Formula, Symmetry, Case, Method, Remark, Result
cubic diamond (carbon), -, "substitutional Al, substituted fraction x = 1/32", r2SCAN+D4, doubtful: it includes the strain energy of another functional's geometry, substitution energy 7.0 eV
Ge2NBr, Pmn21, -, rev-vdW-DF2, doubtful, directionally averaged hole effective mass (harmonic mean) 1.299 m0
CuSe (copper(II) selenide), F4̄3m, "(110) slab, d_slab = 3.8 Å", DFT-r2SCAN, -, γ_surf 0.5 J m-2
MgZnSn₂O₆, R3, "neutral Zn on the Sn site (site 2 of 2), supercell of 40 atoms", DFT-PBEsol, -, total magnetization of the cell 2 μB; max. atomic spin moment ms 0.189 μB
TiTaMo₆, P4/mmm, "Mg on the Ti site, substituted fraction x = 1/4", MACE-MPA-0 (machine-learned potential), -, substitution energy 1.9 eV
TaNbO₂S₂, Cm, "sheet, 1 monolayer", PBE+D3(BJ), -, work function 6.1 eV
YScInN3, Imm2, "Ga substituting for In, 1 in 5", DFT-PBE, -, "length of lattice vector a 3.338 Å; unit-cell parameter b 4.700 Å; unit-cell parameter c 9.956 Å; ⟨dNN⟩ (dopant site, 6-fold coordination) 2.351 Å; lattice volume change on a per-atom basis -0.963 %"
Pb₂SnS₂Te, P3m1, "Bi on the S site (next to 6 Pb), substituted fraction x = 1/8", DFT-PBE, -, "length of lattice vector a 4.333 Å; unit-cell parameter c 10.98 Å; ⟨dNN⟩ (dopant site, 6-fold coordination) 3.159 Å; lattice volume change on a per-atom basis 2.215 %"
BaPbTi2O6, Pmm2, -, DFT-PBE, -, V/N 14 Å3/atom
InGa₂As₃, P3m1, "neutral Ga on the As site (next to 1 Ga and 3 In), supercell of 24 atoms", DFT-PBE, -, mean outward displacement of first-shell atoms from the defect site 0.013 Å; displacement d_max of the most displaced host atom 0.079 Å
AlTaO₄ (aluminum tantalate), P2/c, "(001) slab, d_slab = 4.9 Å", CHGNet 0.3.0+D3(BJ) (machine-learned potential), -, γ_surf 1.3 J m-2
YSi₂TaO₈, I4̄m2, "neutral vacancy on the Si sublattice (site 1 of 2), supercell of 36 atoms", DFT-PBEsol, -, total magnetization of the cell 4 μB; max. atomic spin moment ms 0.602 μB